Computed values

Calculations on Ni2P (Fm-3m) with DFT-PBEsol yield a bulk modulus B of 205 GPa.
Calculations on ZrNaKCl6 (I-4) with DFT-r2SCAN (remark: doubtful) yield a conduction-band effective mass of 2.58 m_0.
Experimentally, VB (Cmcm) has a formation enthalpy of -138.49 kJ/mol (298 K). With vdW-DF3-opt2, we obtain for CrB-type VB a formation enthalpy of -0.87 eV/atom.
Calculations on Cs2SiCl6 (Fm-3m) with DFT-PBEsol yield a formation enthalpy of -1.66 eV/atom.
Calculations on Ba4TeO3 (Pm-3m) with DFT-PBEsol (remark: doubtful: two programs disagree under PBEsol) yield a calculated energy band gap of 1.60 eV.
Calculations on Li5H4F (R-3m) with PET-MAD-S 1.6 (machine-learned potential) (remark: without LO-TO splitting) yield a highest-frequency Γ mode without LO–TO splitting of 1139 cm-1.
Calculations on Cs3RbBr4 (Cmmm) (+3% uniaxial strain along [001], other dimensions held) with DD-RSH-CAM yield a calculated E_g (direct) of 7.547 eV.
Calculations on HfZnAl2 (Cmmm) with WC yield a D(E) averaged from about 0.4 eV below to about 0.4 eV above E_F of 0.267 states/eV per atom.
With MACE-MPA-0 (machine-learned potential), we obtain for Rh2CaC2 (Fddd) a volume of 13.7 A^3/atom.
Calculations on Al5As3Bi2 (R3m) with DFT-r2SCAN (remark: doubtful: the gap is so narrow that the bands may be inverted) yield a hole effective mass (harmonic mean over directions) of 0.135 m_0.
Calculations on InGaN2 (I-42d) (-0.5% biaxial strain in the (001) plane) with GFN1-xTB (tight binding) yield a volume of 14.7 A^3/atom.
Calculations on KSnP (P3m1) with DFT-PBEsol (remark: doubtful) yield a ⟨ε_∞⟩ of 9.209 and a directionally averaged long-wavelength refractive index of 3.035.
Calculations on AlAuMg4 (I422) with DFT-PBEsol (remark: without LO-TO splitting) yield a highest-frequency Γ mode without LO–TO splitting of 326 cm-1.
Calculations on NbTaSr2O7 (Cm) (ε_biax = -4.5% in the (001) plane) with DFT-PBEsol yield a volume of 17.1 A^3/atom.
Calculations on Ti2Ru (I4/mmm) with DFT-r2SCAN yield a calculated energy band gap of 0.00 eV.
With DFT (LDA), we obtain for NbNaK2Se4 (I-42m) a bulk modulus B of 23 GPa.
With PET-OMat-S (machine-learned potential), we obtain for La2Ga2TeSe3 (Pm) a volume of 26.3 A^3/atom.
With r2SCAN+D3(BJ), we obtain for SnTi2ZrS8 (P2/m) (ε_biax = +1.5% in the (001) plane) a distance from Zr to its farthest first-shell neighbor of 2.589 Å and a strain along the (001) plane normal of -0.864 %.
With EAM (force field), we obtain for AgCo2Zr2 (Immm) (+1.5% biaxial strain in (001), no Poisson relaxation) (remark: doubtful: it relaxed to a cell whose proportions differ from the given one's by over 8%) a strain-induced change in total energy of 6.738 meV atom⁻¹ and an average in-plane normal stress (+ tensile, − compressive) of 4.119 GPa.
Calculations on GaInCu2Ti2 (P-6m2) with PET-OMAD-S (machine-learned potential) yield a volume of 15.1 A^3/atom.
With revTPSS, we obtain for Bi2Au2CaBa (P-3m1) (remark: doubtful: it includes the strain energy of another functional's geometry) a formation enthalpy of -0.70 eV/atom.
Calculations on AuIr4Lu (F-43m) (lattice fixed to that of LuNi4Au) with r2SCAN+rVV10 yield a D(E) averaged from about 0.2 eV below to about 0.2 eV above E_F of 0.796 states/eV per atom.
Experiment gives YSI (hexagonal) a density of 4.03 g/cm³ (X-ray density). With HSE06+D3, we obtain for YSI (Pmmn) a lattice parameter a of 4.173 Å, a b of 5.315 Å, a length of lattice vector c of 9.481 Å, a crystallographic density D_x of 3.915 g/cm3 and an avg. NN distance r_NN of 2.813 Å.
With DFT-HSE06, we obtain for Ru3NiNb8 (C2/m) a D(E) averaged from about 0.4 eV below to about 0.4 eV above E_F of 0.626 states/eV per atom.